DFT results

With r²SCAN+rVV10, we obtain for trigonal SnS<sub>2</sub>(0001) grown on tetragonal AgGaS<sub>2</sub>(110) a work of interfacial separation of 0.204 J m-2, a minimum interfacial distance of 3.26 Å and an interface dipole (ID) of 0.0266 eV.